Computed values

We ran OFR2 on NiWP [P-62m] (remark: doubtful: it includes the strain energy of another functional's geometry) and found that its enthalpy of formation is -0.34 eV atom⁻¹.
When Al3PAsSb [Imm2] is calculated with LDA, the enthalpy of formation is -0.37 eV atom⁻¹.